DFT results

r2SCAN+rVV10 run on a-TiO2 slab with 4.1 surface OH per nm², reaction O-H* + Ru(EtCp)(dmpd) → O-Ru(EtCp)* + Hdmpd (Ru(EtCp)(dmpd) = (2,4-dimethylpentadienyl)(ethylcyclopentadienyl)ruthenium), simulation cell cross-section 1.46 nm² (remark: one patch of a glass that a learned potential made) finished: length of the new Ru-O bond in the product = 1.98 Å